Computed values

crystal & space group & method & atomic volume [Å³ per atom] \\
\hline
bismuth selenide (BiSe$_2$) & C2/m, #12 & rev-vdW-DF2 & 28 \\